DFT results

L12 Mg3In in Pm-3m, (111) surface / DFT-r2SCAN / surface energy 0.55 J/m²
PoSe3 in P21/m, (20-1) surface / r²SCAN+rVV10 (remark: perhaps lowered by a distortion) / surface energy 0.21 J/m²
MgAuSb in F-43m / r²SCAN+rVV10 / bulk modulus 83 GPa
CsZnSb in P63/mmc / DFT-HSE06 / computed band gap 1.12 eV